Crystal, Symmetry, Theory, Calculated band gap [eV]
scandium rhodium oxide ScRhO₃, #161, DFT-HSE06, 3.05